Computed values

When S at the symmetric Σ9 (114)[1-10] tilt GB in Mo (bcc) (solute concentration per unit boundary area: 1.19 nm⁻²) is calculated with PBEsol (remark: the same calculation in r2SCAN missed its lab check), the segregation energy from its most stable site in bulk Mo (negative if bound) (most stable site) is -2.54 eV.